crystal & symmetry & functional & result \\
\hline
AlHf12In3 & P4/mmm, No. 123 & DFT-r2SCAN & bare intraband plasma frequency ħω_p 3.20 eV; smallest eigenvalue of the unscreened plasma frequency tensor 3.07 eV; energy of the lowest plasmon mode 14.63 eV; Q_LSP (−ε′/ε″) at 633 nm 0.33; absorptance averaged over the solar spectrum in the opaque limit 38 %; luminous transmittance T_lum for a 10 nm thin film 21 % \\
Mg3Pd2Sr & P6/mmm, No. 191 & DFT-r2SCAN & bare intraband plasma frequency ħω_p 4.88 eV; smallest eigenvalue of the unscreened plasma frequency tensor 4.14 eV; energy of the lowest plasmon mode 7.01 eV; Q_LSP (−ε′/ε″) at 633 nm 2.3; absorptance averaged over the solar spectrum in the opaque limit 23 %; luminous transmittance T_lum for a 10 nm thin film 55 % \\
Ir3La2Ni & R-3m, No. 166 & DFT-r2SCAN & bare intraband plasma frequency ħω_p 3.42 eV; energy of the lowest plasmon mode 12.87 eV; Q_LSP (−ε′/ε″) at 633 nm 0.36; absorptance averaged over the solar spectrum in the opaque limit 38 %; luminous transmittance T_lum for a 10 nm thin film 23 %; hyperbolic spectral bandwidth Δ(ħω) 0.00 eV \\
CoIrRuW & Pmmm, No. 47 & DFT-r2SCAN & bare intraband plasma frequency ħω_p 4.37 eV; smallest eigenvalue of the unscreened plasma frequency tensor 3.35 eV; Q_LSP (−ε′/ε″) at 633 nm 0.06; absorptance averaged over the solar spectrum in the opaque limit 32 %; luminous transmittance T_lum for a 10 nm thin film 8 %; hyperbolic spectral bandwidth Δ(ħω) 0.00 eV \\
CaNpO6Rb2 & Fm-3m, No. 225 & DFT-r2SCAN & bare intraband plasma frequency ħω_p 1.02 eV; energy of the lowest plasmon mode 0.86 eV; spectral width of the transmission window above the plasmon 0.85 eV; absorptance averaged over the solar spectrum in the opaque limit 82 %; luminous transmittance T_lum for a 10 nm thin film 85 %; average interband ε₂ between 800 and 2500 nm 0.80 \\
Ba2MgAg3In4 & P-4m2 & DFT-r2SCAN & bare intraband plasma frequency ħω_p 4.58 eV; smallest eigenvalue of the unscreened plasma frequency tensor 3.64 eV; energy of the lowest plasmon mode 9.60 eV; Q_LSP (−ε′/ε″) at 633 nm 1.0; absorptance averaged over the solar spectrum in the opaque limit 34 %; luminous transmittance T_lum for a 10 nm thin film 43 % \\
Al12Cu7Y2 & P-3, No. 147 & DFT-r2SCAN & bare intraband plasma frequency ħω_p 4.29 eV; smallest eigenvalue of the unscreened plasma frequency tensor 3.48 eV; energy of the lowest plasmon mode 15.26 eV; Q_LSP (−ε′/ε″) at 633 nm 0.36; absorptance averaged over the solar spectrum in the opaque limit 32 %; luminous transmittance T_lum for a 10 nm thin film 15 % \\
CuGa5Rh4 & P4/mmm, No. 123 & DFT-r2SCAN & bare intraband plasma frequency ħω_p 4.21 eV; energy of the lowest plasmon mode 19.22 eV; Q_LSP (−ε′/ε″) at 633 nm 0.07; absorptance averaged over the solar spectrum in the opaque limit 41 %; luminous transmittance T_lum for a 10 nm thin film 26 %; hyperbolic spectral bandwidth Δ(ħω) 0.00 eV \\
gallium & Cmcm, No. 63 & DFT-r2SCAN & bare intraband plasma frequency ħω_p 10.68 eV; smallest eigenvalue of the unscreened plasma frequency tensor 9.67 eV; energy of the lowest plasmon mode 13.76 eV; Q_LSP (−ε′/ε″) at 633 nm 0.73; absorptance averaged over the solar spectrum in the opaque limit 16 %; luminous transmittance T_lum for a 10 nm thin film 7 % \\
S3Sc4Se & Pm-3m, No. 221 & DFT-r2SCAN & bare intraband plasma frequency ħω_p 6.34 eV; energy of the lowest plasmon mode 2.75 eV; spectral width of the transmission window above the plasmon 0.76 eV; Q_LSP (−ε′/ε″) at 633 nm 2.2; absorptance averaged over the solar spectrum in the opaque limit 28 %; luminous transmittance T_lum for a 10 nm thin film 78 % \\
B3WY & P2_1/m, No. 11 & DFT-r2SCAN & bare intraband plasma frequency ħω_p 3.71 eV; smallest eigenvalue of the unscreened plasma frequency tensor 3.45 eV; energy of the lowest plasmon mode 20.01 eV; absorptance averaged over the solar spectrum in the opaque limit 47 %; luminous transmittance T_lum for a 10 nm thin film 28 %; hyperbolic spectral bandwidth Δ(ħω) 0.00 eV \\
IrYb & Pm-3m, No. 221 & DFT-r2SCAN & bare intraband plasma frequency ħω_p 5.46 eV; energy of the lowest plasmon mode 12.08 eV; Q_LSP (−ε′/ε″) at 633 nm 0.69; absorptance averaged over the solar spectrum in the opaque limit 33 %; luminous transmittance T_lum for a 10 nm thin film 36 %; average interband ε₂ between 800 and 2500 nm 38 \\
Nb6Mn5Ru & Immm & DFT-r2SCAN & bare intraband plasma frequency ħω_p 4.80 eV; smallest eigenvalue of the unscreened plasma frequency tensor 4.64 eV; energy of the lowest plasmon mode 10.81 eV; absorptance averaged over the solar spectrum in the opaque limit 40 %; luminous transmittance T_lum for a 10 nm thin film 9 %; hyperbolic spectral bandwidth Δ(ħω) 0.00 eV \\
Ca2Pd3Zn & R-3m & DFT-r2SCAN & bare intraband plasma frequency ħω_p 4.36 eV; smallest eigenvalue of the unscreened plasma frequency tensor 3.96 eV; energy of the lowest plasmon mode 9.10 eV; Q_LSP (−ε′/ε″) at 633 nm 0.56; absorptance averaged over the solar spectrum in the opaque limit 37 %; luminous transmittance T_lum for a 10 nm thin film 33 % \\
Ag4AuTe5 & I4/m, No. 87 & r2SCAN+rVV10 & bare intraband plasma frequency ħω_p 5.35 eV; smallest eigenvalue of the unscreened plasma frequency tensor 4.61 eV; energy of the lowest plasmon mode 2.40 eV; spectral width of the transmission window above the plasmon 0.00 eV; Q_LSP (−ε′/ε″) at 633 nm 2.4; absorptance averaged over the solar spectrum in the opaque limit 29 % \\
Co9GaV2 & P4/mmm, No. 123 & DFT-r2SCAN & bare intraband plasma frequency ħω_p 3.33 eV; smallest eigenvalue of the unscreened plasma frequency tensor 2.09 eV; energy of the lowest plasmon mode 13.82 eV; Q_LSP (−ε′/ε″) at 633 nm 0.27; absorptance averaged over the solar spectrum in the opaque limit 33 %; luminous transmittance T_lum for a 10 nm thin film 12 % \\